DFT results

BaSb<sub>2</sub>P (C2/m), neutral Ba vacancy, vs. pure elements, 32 atoms/cell / hybrid DFT (HSE06) (remark: doubtful: it includes the strain energy of another functional's geometry) / formation energy E<sub>f</sub>: 4.42 eV